Computed values

When a (11-22) slab of RhHo2Si3 (space group P63/mmc, no. 194) is calculated with r2SCAN, the vacuum work function is 3.74 eV.